Simulation summary

## GaMg<sub>3</sub> (Cmcm)
vdW-DF3-opt1 results
remark: doubtful: it includes the strain energy of another functional's geometry
formation energy per atom: -0.1 eV atom⁻¹

## In2GaAlTe4 (I-42m), (100) surface, 16.6 Å film
N12 results
remark: doubtful: it includes the strain energy of another functional's geometry
surface energy: 0.1 J/m2

## CaPd2Sn (P63/mmc), Pb substituting for Sn, 1 in 8
r2SCAN meta-GGA results
unit-cell parameter a: 4.582 Å
lattice parameter c: 9.186 Å
doped-site bond distance d<sub>avg</sub>, averaged over the 6 nearest neighbours: 2.776 Å
relative variation of the volume per atom: 0.114 %

## AsFr<sub>3</sub> (P6<sub>3</sub>/mmc)
GGA-PBEsol results
remark: without LO-TO splitting
highest phonon wavenumber at q = 0 (without LO–TO splitting): 86 cm⁻¹

## TaNi5PdAl (P4/mmm)
PET-OMat-S (machine-learned potential) results
volume: 12 Å^3/atom

## Mg<sub>3</sub>S<sub>4</sub>Se<sub>2</sub>Zn<sub>3</sub> (P3m1), Ga<sub>Zn</sub> (site 2 of 3), 1 of 12 replaced
HSE06 hybrid DFT results
remark: doubtful
theoretical largest gap near E<sub>F</sub>: 1.776 eV
net spin magnetisation per cell: 0.500 μB
highest spin magnetic moment among all atomic sites: 0.167 μB

## CuGa<sub>2</sub>Ru(110) surface (P4/mmm), film thickness 6.6 Å
GGA-PBEsol results
DOS within ~0.2 eV of E<sub>F</sub>: 0.444 states/eV per atom

## Ir<sub>2</sub>O<sub>6</sub>Y(11-20) surface (P-31m), film thickness 5.2 Å
HSE06 hybrid DFT results
remark: not the ground state
electron affinity: 5.3 eV

## CaCuS<sub>3</sub>Sc (Cmcm), Y<sub>Sc</sub>, 1 of 6 replaced
HISS results
theoretical largest gap near E<sub>F</sub>: 2.403 eV
theoretical occupied-unoccupied gap: 2.403 eV

## RuSn<sub>2</sub> (I4/mcm), Rh<sub>Ru</sub>, 1 of 8 replaced
GGA-PBEsol results
substitution energy E<sub>sub</sub>: -0.9 eV

## Hf5Fe4Zn (P4/mmm), (101) surface, 12.2 Å film
r2SCAN meta-GGA results
surface energy: 2.8 J/m2

## Au<sub>4</sub>Ti (I4/m), Al<sub>Au</sub>, doped with 25% aluminum
r2SCAN meta-GGA results
remark: doubtful: the average over energy may be far from the value at the Fermi level itself, and can even change the other way
DOS within ~0.4 eV of E<sub>F</sub>: 0.543 states/eV per atom

## Al<sub>4</sub>As<sub>4</sub>InSb (Cm)
HSE06 hybrid DFT results
unit-cell parameter a: 7.172 Å
cell length b: 4.142 Å
lattice parameter c: 17.11 Å
mass density: 4.250 g/cm3
average distance from each atom to its closest neighbor: 2.494 Å
average distance between In and its 4 nearest neighbours: 2.599 Å

## Hf2CSi (P63/mmc), neutral Hf vacancy, 32-atom cell
HSE06 hybrid DFT results
DOS within ~0.4 eV of E<sub>F</sub>: 0.245 states/eV per atom

## Mn<sub>4</sub>NbP<sub>2</sub> (P4<sub>2</sub>/mnm)
GGA-PBEsol results
DOS within ~0.4 eV of E<sub>F</sub>: 0.956 states/eV per atom
Voigt–Reuss–Hill shear modulus: 131.3 GPa
VRH-averaged elastic modulus E: 340.0 GPa
elastic constant C<sub>11</sub>: 415.3 GPa
elastic constant C<sub>12</sub>: 206.4 GPa
elastic constant C<sub>13</sub>: 190.6 GPa

## Al<sub>3</sub>InP<sub>4</sub> (R3m), Cd<sub>In</sub>, 1 of 4 replaced
r2SCAN meta-GGA results
substitution energy E<sub>sub</sub>: 1.1 eV